DFT results

Crystal	System	Functional	Remark	Defect concentration at which κ$_{latt}$(300 K) is 10% below its defect-free value [cm⁻³]	Defect concentration at which κ$_{latt}$(300 K) is 50% below its defect-free value [cm⁻³]
4H-SiC	substitutional Y impurity at the C site (YC), off-center Y_C at the k site of the 4H polytype, +2 charge state with 1 unpaired electron, without free-carrier scattering, isotropic average	HSE06 (partly with r2SCAN force constants) + T-matrix and Boltzmann transport	the same calculation in r2SCAN missed its lab check on dopants that give free carriers; the defect's scattering is probably a little low; leaves out scattering by the defect's spin or reorientation; from a small supercell, whose images affect the defect strongly	1.1e+18	1.8e+19